Calculated properties

Crystal, Functional, Remark, E_seg relative to the most stable bulk Mo site (negative = bound) [eV]
W diffusion along the Σ9 (221)[1-10] symmetric tilt grain boundary in bcc Mo, DFT-PBEsol, the same calculation in r2SCAN missed its lab check, 0.00